Simulation summary

According to DFT (PBEsol), LaYCu$_{2}$O$_{6}$ in R32 has a highest Γ-point phonon frequency of the simulation cell of 600.1 cm^-1.

According to SevenNet-0 (machine-learned potential), HfZrAuCu in Cmm2 has a highest Γ-point phonon frequency of the simulation cell of 168.3 cm^-1.

At the r2SCAN meta-GGA level, Sr$_{2}$MnCdO$_{2}$Se$_{2}$ in Cm shows a highest Γ-point phonon frequency of the simulation cell of 596.0 cm^-1 and a maximum local spin moment of 3.900 μ_B.

According to SevenNet-0 (machine-learned potential), Zn$_{2}$OS in Pmmn has a highest Γ-point phonon frequency of the simulation cell of 477.6 cm^-1.